First-principles data

According to DFT-PBE, InN<sub>3</sub>Y<sub>2</sub> [Immm, #71] has an a-axis lattice constant of 3.441 Å, a unit-cell edge length b of 4.882 Å, a lattice constant c of 10.16 Å, a calculated density of 6.509 g/cm^3, a ⟨d<sub>NN</sub>⟩ of 2.411 Å and an avg. distance from In to its 6 NNs of 2.432 Å.
At the rev-vdW-DF2 level, a sheet of PbSb<sub>2</sub>Te<sub>4</sub> (two layers, parallel, Te over Sb) shows an a-axis lattice constant of 4.363 Å, a ⟨d<sub>NN</sub>⟩ of 3.099 Å, a thickness d from the bottommost to the topmost atom of 25.62 Å and a centre-to-centre interlayer spacing of 14.35 Å.
According to PBE+D3(BJ), a sheet of MoS<sub>2</sub> (two layers, parallel, S over Mo) has an interlayer binding energy of the bilayer of 0.503 J m⁻².
At the PBE+D3(BJ) level, a sheet of InSe (two layers, parallel, Se over Se) shows a theoretical electronic band gap of 1.2 eV.